When the (010) surface of Ti3MoN2 [Imm2] (6.3 Å film) is calculated with GGA-PBE, the surface formation energy is 1.9 J/m^2. We ran r2SCAN+D4 on a (100) slab of Cd2ZnS3 [C2] (12.0 Å thick layer) (remark: doubtful: it includes the strain energy of another functional's geometry) and found that its surface formation energy is 0.6 J/m^2. We ran GGA-PBE on the (11-20) surface of SrInAl2Sb [P3m1] (4.5 Å film) (remark: doubtful: it includes the strain energy of another functional's geometry) and found that its surface formation energy is 0.4 J/m^2. When the (001) surface of GaAlS3 [C2/m] (6.9 Å film) is calculated with PET-OMat-S+D3(BJ) (machine-learned potential), the surface formation energy is 0.8 J/m^2. We ran GGA-PBEsol on the (010) surface of TiNbGe2 [Cmmm] (7.0 Å film) and found that its surface formation energy is 1.3 J/m^2. We ran PET-OMAD-S (machine-learned potential) on a (11-20) slab of ordered Sn1.5Ge0.5C [P3m1] (3.8 Å thick layer) and found that its surface formation energy is 0.8 J/m^2. When a (10-10) slab of Mg6SeTe5 [P-3m1] (7.1 Å thick layer) is calculated with GGA-PBEsol, the surface formation energy is 0.7 J/m^2. When a (11-20) slab of ordered Cd0.5Zn0.5S [R3m] (8.0 Å thick layer) is calculated with PET-OMat-S (machine-learned potential), the surface formation energy is 0.3 J/m^2. When the (11-20) surface of GaAlAsBi [R3m] (12.6 Å film) is calculated with r²SCAN, the surface formation energy is 0.4 J/m^2. We ran rev-vdW-DF2 on a (010) slab of ordered W0.5Mo0.5 [Cmmm] (11.1 Å thick layer) and found that its surface formation energy is 3.3 J/m^2. We ran PET-OMAD-S (machine-learned potential) on a (010) slab of beta-platinum diiodide [P21/c] (8.5 Å thick layer) and found that its surface formation energy is 0.3 J/m^2. We ran GGA-PBE on a (100) slab of SrAuSi3 [I4mm] (4.5 Å thick layer) and found that its surface formation energy is 0.7 J/m^2. We ran optB86b-vdW on a (010) slab of ordered Ge0.5SiSn0.5C [Cm] (6.9 Å thick layer) (remark: doubtful: it includes the strain energy of another functional's geometry) and found that its surface formation energy is 1.4 J/m^2. We ran GGA-PBE on the (100) surface of Sc4InN5 [C2/m] (4.6 Å film) (remark: doubtful: it includes the strain energy of another functional's geometry) and found that its surface formation energy is 3.4 J/m^2. We ran CHGNet 0.3.0 (machine-learned potential) on a (111) slab of gold [Fm-3m] (9.6 Å thick layer) and found that its surface formation energy is 0.4 J/m^2. Experimentally, Au (Fm-3m) has a mean surface energy of 1.4 J/m² (solid-vapor). We ran GGA-PBEsol on the (110) surface of CsTlClI [P4mm] (3.4 Å film) and found that its surface formation energy is 0.1 J/m^2. We ran GGA-PBEsol on a (110) slab of magnesia [Fm-3m] (10.4 Å thick layer) and found that its surface formation energy is 2.4 J/m^2. Experiment gives MgO (Fm-3m) a surface energy of 1.2 J/m² (experimental). We ran GGA-PBE on a (100) slab of LuRu2Si2 [I4/mmm] (4.2 Å thick layer) and found that its surface formation energy is 2.2 J/m^2. When the (11-20) surface of nickeline (NiAs) [P63/mmc] (3.6 Å film) is calculated with PET-OMAD-S (machine-learned potential), the surface formation energy is 0.8 J/m^2. When a (010) slab of WMo2 [Fmmm] (6.7 Å thick layer) is calculated with rev-vdW-DF2 (remark: doubtful: it includes the strain energy of another functional's geometry), the surface formation energy is 3.3 J/m^2. When the (001) surface of rock-salt ScN [Fm-3m] (6.8 Å film) is calculated with PET-OMat-S (machine-learned potential), the surface formation energy is 1.2 J/m^2. When a (100) slab of CoAgIr [Imm2] (6.7 Å thick layer) is calculated with PET-OMat-S (machine-learned potential), the surface formation energy is 1.9 J/m^2. We ran GGA-PBE on the (10-10) surface of Sn3PtTe8 [P-3m1] (11.1 Å film) and found that its surface formation energy is 0.3 J/m^2. We ran GGA-PBEsol on the (010) surface of CoNiCu [Imm2] (5.4 Å film) (remark: doubtful: it includes the strain energy of another functional's geometry) and found that its surface formation energy is 2.9 J/m^2. When a (11-20) slab of CoAgAl [P3m1] (7.0 Å thick layer) is calculated with GGA-PBE, the surface formation energy is 1.1 J/m^2. When a (100) slab of KAuS [Cmcm] (9.4 Å thick layer) is calculated with WC, the surface formation energy is 0.3 J/m^2. When a (010) slab of Mg5ZnO6 [Cmmm] (19.0 Å thick layer) is calculated with SevenNet-0 (machine-learned potential), the surface formation energy is 0.8 J/m^2. When a (010) slab of bismuth sulfide iodide [Pnma] (4.2 Å thick layer) is calculated with GGA-PBE, the surface formation energy is 0.1 J/m^2. When a (100) slab of In2GaN3 [Cmc21] (10.4 Å thick layer) is calculated with PET-OMAD-S (machine-learned potential), the surface formation energy is 1.5 J/m^2. When a (11-20) slab of WC-type niobium mononitride [P-6m2] (8.9 Å thick layer) is calculated with GGA-PBE, the surface formation energy is 2.9 J/m^2. When a (11-20) slab of theta-tantalum mononitride (4.4 Å thick layer) is calculated with optB86b-vdW (remark: doubtful: it includes the strain energy of another functional's geometry), the surface formation energy is 3.7 J/m^2. We ran GGA-PBE on the (10-10) surface of wurtzite CdSe [P63mc] (11.2 Å film) (remark: doubtful: it includes the strain energy of another functional's geometry) and found that its surface formation energy is 0.2 J/m^2.